Calculated properties

With r²SCAN-D4//ωB97X-D3(BJ), we obtain for the gas-phase silylation reaction IrCl3 + SiH2Cl2 → Ir(SiHCl2)Cl2 + HCl (remark: not checked against measurements; strong spin-orbit coupling is left out) a reaction enthalpy at 298 K of -87.9 kJ/mol.
With optB86b-vdW on r²SCAN geometries, we obtain for Mg_{Ti} in C2 Si1 Ti3 (space group #194) (lowest-energy inequivalent site) (remark: not checked against measurements) a solution energy (against bulk Mg and bulk Ti) of 2.74 eV.
Calculations on (La,Sc):ZrO2, tetragonal P42/nmc, 3.12% La plus 3.12% Sc cation-site substitution with compensating vacancies on 1.56% of O sites (stress-free, Zr30LaScO63 SQS supercell, one configuration) with r2SCAN (remark: not checked against measurements; the tetragonal cell is distorted, and is tetragonal only on average) yield a mean optical permittivity of 5.00.
With RPBE on r²SCAN geometries, we obtain for Ir_{Sc} in Al1 Sc1 (space group #221) (remark: not checked against measurements; may not be converged with the cell's size) a solution energy (against bulk Ir and bulk Sc) of -0.26 eV.
With r²SCAN+rVV10, we obtain for PH3/α-Al2O3(1-102) (clean surface) (not dissociated, surface concentration 0.82E14 cm-2) (remark: not checked against measurements) an adsorption energy (negative if bound) of -0.89 eV.
Calculations on a Sr_{La}-Hf_{La} pair in A-La2O3 (net charge 0, at the O lattice position having 4 La atoms 2.37 to 2.45 Å away) with r2SCAN (remark: such values missed their lab check, which had only other elements) yield an initial-state La 3d binding-energy shift from the perfect crystal (one atom 5.5 Å from the defect's centre) of -0.22 eV.
With HSE06 at r²SCAN's lattice, we obtain for a Mg_{C}-B_{C} pair in cubic diamond (C) (-1 charge state, C_3v configuration) a mean distance from B to 3 C neighbours (for the defect's B) of 1.516 Å.
Calculations on Cl on Te's site next to interstitial H in ZnTe (space group F-43m) (charge 0, C2v symmetry, local vibrational mode: the 2nd highest of 4, a bend or wag of H across its bonds to Zn and Zn) with HSE06 at r²SCAN's lattice yield a harmonic wavenumber (64-site cell, one k-point) of 703 cm-1.
With r²SCAN with HSE06 band edges, we obtain for Ca_{Ba} in rhombohedral BaTiO3 (growth conditions chosen to minimise the dopant's formation energy, chemical potentials of -5.34 eV (Ca) and -5.15 eV (Ba) referenced to the elements) (remark: not checked against measurements) a formation energy with Fermi level at valence band top (charge +2) of -0.70 eV, a formation energy with Fermi level at valence band top (charge 0) of 0.52 eV and a formation energy with Fermi level in mid gap of 0.52 eV.
With a mean-field microkinetic model on optB88-vdW//rev-vdW-DF2 (worse than guessing on published processes), we obtain for the Ru(CO)5/AlH3(N(CH3)3) thermal ALD process for RuAl on Al/Ru-terminated RuAl(110) (doses: 10 Pa for 2 s then 100 Pa for 10 s, with 5 s purges) (remark: this model missed its lab check; growth from the precursor alone may be false; the model has no sink for the precursor's carbon, so any that stays limits growth; unlimited, CVD-like growth from an endless supply of gas, off the film's composition, with solid C favoured; the co-reactant alone keeps depositing its own metal) a net Al growth per cycle (200 °C) of 1.3e+07 atoms/nm², a net Ru growth per cycle (200 °C) of 360 atoms/nm², a net Al growth per cycle (300 °C) of 1.2e+07 atoms/nm², a net Ru growth per cycle (300 °C) of 51000 atoms/nm², a net Al growth per cycle (400 °C) of 1.1e+07 atoms/nm² and a net Ru growth per cycle (400 °C) of 130000 atoms/nm².
With r²SCAN+rVV10, we obtain for the band of the Si-O stretch of O bonded to Hf and Si (mixed with the Hf-O stretch of O bonded to Hf and Si; one mode per cell) at the reacting site before the step O-HfI3* + H → O-HfI2* + HI (earlier: HfI4 binds at O-H and loses I as HI) on low-cristobalite SiO2(101) (single-silanol coverage: 4.9 nm⁻²) (cell area 1.6 nm²) (remark: not checked against measurements) an infrared intensity (per cell, field normal to the surface) of 420 km/mol.
With ωB97M-V/SMD//B3LYP-D4 with no outer waters, we obtain for [Co(H2O)6]³⁺(aq) + Br⁻(aq) ⇌ [CoBr(H2O)5]²⁺(aq) + H2O (remark: this method missed its lab check; the method's mean absolute error on like measurements is 9.3 log units; a species may have a lower form) a log10 of the binding constant at 25 °C of 11.3 and a standard Gibbs energy of reaction at 25 °C of -64.7 kJ/mol.
With transition-state theory with Eckart tunneling on PW6B95-D3(BJ)//ωB97X-D3(BJ), we obtain for the gas-phase abstraction CrO2Cl2 + SiH3 → CrO2Cl + SiH3Cl (remark: not checked against measurements; overstated, as the saddle lies below the reactants) a log10 of the rate constant in cm³ molecule⁻¹ s⁻¹ (100 °C, high-pressure limit) of -9.6, a log10 of the rate constant in cm³ molecule⁻¹ s⁻¹ (200 °C, high-pressure limit) of -10.1, a log10 of the rate constant in cm³ molecule⁻¹ s⁻¹ (300 °C, high-pressure limit) of -10.5 and a log10 of the rate constant in cm³ molecule⁻¹ s⁻¹ (400 °C, high-pressure limit) of -10.7.
Calculations on the band of the O-H stretch of hydrogen-bonded OH bonded to two Zn (one mode per cell) at the reacting site after the step O-SiH3* + H2O → O-SiH2(OH)* + H2 (earlier: SiH3(NiPr2) binds at O-H and loses NiPr2 as HNiPr2) on amorphous InGaZnO4 with 6.9 OH/nm² (cell area 1.2 nm²) with PBEsol (remark: not checked against measurements; one small patch, and a learned potential made the glass; the product may have lower forms) yield an infrared intensity (per cell, field normal to the surface) of 61 km/mol.
Calculations on an O atom (bonded to 2 In and 2 Zn; 2.78 Å from the defect) at interstitial H (charge -1; as H on metal; nearest metals Zn at 1.8 Å, In at 2.0 Å, Zn at 2.8 Å, Zn at 3.0 Å and In at 3.0 Å) in amorphous In-Zn oxide (In:Zn = 1:2) with HSE06 on r²SCAN geometries (remark: such values missed their lab check; a learned potential made the glass; usually not the lowest form at this charge; the sign means little, as η is near 1) yield a quadrupole coupling C_Q of ¹⁷O of 2.26 MHz.
With rev-vdW-DF2, we obtain for the reaction NiCp(NO)(g) + 23/4 O2(g) → Ni(s) + 5 CO2(g) + 1/2 N2(g) + 5/2 H2O(g) (remark: this method missed its lab check, putting depositions too far uphill) an electronic reaction energy of -26.32 eV, a reaction free energy with each gas at 1 bar (200 °C) of -26.86 eV, a reaction free energy with each gas at 1 bar (300 °C) of -27.01 eV and a reaction free energy with each gas at 1 bar (400 °C) of -27.16 eV.
With PBEsol on r²SCAN+rVV10 geometries, we obtain for a (111) superlattice composed of the perovskites BaTiO3 and CaTiO3 ((1,1) stacking, σ = 0, R3, pseudocubic setting, a ≤ b ≤ c) (remark: this method missed its lab check) an optical permittivity along a of 5.89, an optical permittivity along b of 5.89 and an optical permittivity along c of 5.89.
With r2SCAN, we obtain for Cu1 I1 (space group #216) (under (111)[-1-12] shear, all other stress components relaxed) a strain normal to the plane (at 1.4% shear strain) of 0.0 %, a strain normal to the plane (at 3.5% shear strain) of 0.0 %, a strain normal to the plane (at 7% shear strain) of 0.0 %, a strain normal to the plane (at 10.5% shear strain) of 0.1 %, a strain normal to the plane (at 14% shear strain) of 0.2 % and a strain normal to the plane (at 17.5% shear strain) of 0.3 %.
Calculations on Zr_{In} in Al1 In1 P2 (space group #115) with DD-RSH-CAM yield a distance from the Zr atom to its nearest neighbour, P (charge +1) of 2.52 Å, a displacement of the Zr atom from the lattice site (charge +1) of 0.02 Å, a distance from the Zr atom to its nearest neighbour, P (charge -1) of 2.54 Å and a displacement of the Zr atom from the lattice site (charge -1) of 0.01 Å.
Calculations on an Sn atom occupying an W site in amorphous W39Si23N38 (site average) with r2SCAN (remark: not checked against measurements; a learned potential made the glass; only 2 sites gave a value; sites were chosen for an easy hop of the host's atom) yield a binding energy to a neighbouring W vacancy (positive if they attract) of 0.72 eV.
Calculations on the reactant complex of the gas-phase protolysis TaH3Cp2 + HCOOH → TaH2(HCOO)Cp2 + H2 (singlet) with ωB97X-D3(BJ) yield a Ta-H distance (bond that the reaction breaks) of 1.77 Å, a Ta-H Mayer bond order (bond that the reaction breaks) of 0.81, a H-O distance (bond that the reaction breaks) of 1.00 Å, a H-O Mayer bond order (bond that the reaction breaks) of 0.86, a Ta-O distance (bond that the reaction forms) of 3.98 Å and a Ta-O Mayer bond order (bond that the reaction forms) of 0.02.
Calculations on the 13 non-hydroxyl O atoms (those within 4 Å of the defect) at interstitial H (charge +1; as a hydroxyl; nearest metals Ga at 2.4 Å, Ga at 2.5 Å, In at 2.5 Å, Ga at 2.7 Å and Ga at 3.3 Å) in amorphous In-Ga oxide (In:Ga = 1:5) with r2SCAN (remark: not checked against measurements; a learned potential made the glass; without the cell's charged background, about 0.2 eV higher per unit of positive charge) yield a mean initial-state O 1s binding-energy shift (relative to the same atoms without the defect) of 0.12 eV.
Calculations on the reaction Pt(MeCp)(CH3)3(g) + 4 chd(g) → Pt(s) + MeCpH(g) + 4 C6H6(g) + 2 H2(g) + 3 CH4(g) (MeCpH: 1-methylcyclopentadiene, chd: 1,3-cyclohexadiene) with RPBE//rev-vdW-DF2 (remark: this method missed its lab check, putting depositions too far uphill) yield an electronic reaction energy of -4.66 eV, a reaction free energy with each gas at 1 bar (200 °C) of -8.02 eV, a reaction free energy with each gas at 1 bar (300 °C) of -8.59 eV and a reaction free energy with each gas at 1 bar (400 °C) of -9.17 eV.
With r²SCAN+rVV10//rev-vdW-DF2, we obtain for solid Y(hfac)3(C4H6N2)2 (C4H6N2 has SMILES Cn1ccnc1) (molecular lattice, sp. gr. C2/c, primitive-cell Z = 2, hypothetical packing borrowed from the Dy congener, ordered version of a disordered structure) (remark: the same calculation in rev-vdW-DF2 missed its lab check on differences between like compounds) a static sublimation energy (no vibrations) of 194.2 kJ/mol and a sublimation enthalpy at 298 K of 187.0 kJ/mol.
Calculations on the etch step (*F)(*P)(*PF)2InF2 → the surface without it + InF3(g) (InF3 leaving; once the site has reacted with 3 F2) on bare InP(110) surface (1.47 nm² surface cell) with RPBE//r²SCAN+rVV10 (remark: not checked against measurements; a lower path may exist; it's only for a move to another site; other bonds change too; the saddle may be that of another motion) yield an overall barrier (largest rise from any state to a later one, desorption included) of 1.15 eV.
With HSE06, we obtain for N_{i} in Mg1 Se4 Zn3 (space group #215) (chemically ordered alloy) (remark: a lower state may be missing; this method missed its lab check on levels) a zero phonon line (hole capture at charge -1) of 1.78 eV, a relaxation energy (hole capture at charge -1) of 0.96 eV, a mean phonon energy (hole capture at charge -1) of 30 meV, a classical barrier to nonradiative capture (hole capture at charge -1) of 0.17 eV, an emission peak if radiative (hole capture at charge -1) of 0.81 eV and an emission width at 300 K (hole capture at charge -1) of 0.55 eV.
Calculations on a surface Co atom (bonded to H and 9 Co; level with the adsorbate-free surface's top heavy atom; one of 2 alike) beside the adsorbed product of the step OMe* → H2C=O* + H* (earlier: OMe is adsorbed alone) on Co(0001) (clean surface) (surface coverage 1.19 nm⁻²) with PBEsol ΔSCF on r²SCAN+rVV10 geometries (remark: its calibration, in a metal, may not carry over; the product may have lower forms; about the mean of a spin-split line) yield a core-level Co 2p3/2 binding energy (from the Fermi level, calibrated to one measured line) of 778.15 eV.
With ωB97M-V/SMD//B3LYP-D4 with no outer waters, we obtain for the aqueous species Sb(H3SiO4)(OH)5⁻ (octahedral, singlet, ligand bound by 1 O, protonated at O ×3; ligand, in any protonation state: silicate) an intrinsic atomic orbital charge on Sb of 2.40 e, an intrinsic atomic orbital charge on the H3SiO4 ligand of -0.73 e, a mean intrinsic atomic orbital charge per hydroxide ligand of -0.53 e and an intrinsic atomic orbital charge on the most positive H of 0.423 e.
With HSE06, we obtain for diffusion of the B interstitial or interstitialcy along the Σ5 (310)[001] symmetric tilt grain boundary in diamond-cubic Si (charge state q = 0) (remark: not checked against measurements; a filled level lies in the conduction band, so the defect's own charge may not be the cell's) a segregation energy from the same defect in bulk Si (negative if bound) of -1.13 eV.
Calculations on a Zn atom (bonded to 4 O; 2.51 Å from the defect) at an O vacancy with one H 2.8 Å away (charge -1; as H on metal; the missing O was bonded to 4 In; the metals nearest to the vacant site are In at 1.7 Å, In at 2.0 Å, In at 2.2 Å, In at 2.4 Å and Ga at 3.4 Å) in amorphous 3:2:1 indium-gallium-zinc oxide with r2SCAN (remark: not checked against measurements; a learned potential made the glass; it may ionize in a larger cell; metals trap two of the electrons, and in HSE06 such forms are almost never as stable as charge +1; without the cell's charged background, about 0.2 eV higher per unit of positive charge; with the core hole its sign may differ) yield an initial-state Zn 1s binding-energy shift (relative to its element's mean in the defect-free film) of 0.15 eV and an initial-state Zn 1s binding-energy shift (relative to the same atom without the defect) of -0.20 eV.
With r2SCAN, we obtain for an O atom (bonded to 1 In and 2 Ga; 3.15 Å from the defect) at an O vacancy with one H 3.4 Å away (charge -1; as H on metal; the missing O was bonded to 3 In and 1 Zn; the metals nearest to the vacant site are Ga at 1.6 Å, In at 1.7 Å, In at 2.4 Å, Zn at 3.0 Å and In at 3.6 Å) in amorphous In-Ga-Zn oxide (In:Ga:Zn = 2:1:1) (remark: not checked against measurements; a learned potential made the glass; metals trap two of the electrons, and in HSE06 such forms are almost never as stable as charge +1; without the cell's charged background, about 0.2 eV higher per unit of positive charge; with the core hole its sign may differ) an initial-state O 1s binding-energy shift (relative to its element's mean in the defect-free film) of -0.19 eV and an initial-state O 1s binding-energy shift (relative to the same atom without the defect) of -0.09 eV.
Calculations on a Ga atom (bonded to 4 O; 3.46 Å from the defect) at an O vacancy holding one H (charge +1; as H on metal; the missing O was bonded to 3 Ga; nearest metals Ga at 1.7 Å, Ga at 1.8 Å, Ga at 2.6 Å, Ga at 3.3 Å and Ga at 3.4 Å) in a-GaZnO (Ga:Zn = 5:1) with r2SCAN (remark: not checked against measurements; a learned potential made the glass; includes a lasting rearrangement of the glass; without the cell's charged background, about 0.2 eV higher per unit of positive charge; with the core hole its sign may differ) yield an initial-state Ga 1s binding-energy shift (relative to its element's mean in the defect-free film) of 0.39 eV and an initial-state Ga 1s binding-energy shift (relative to the same atom without the defect) of -0.01 eV.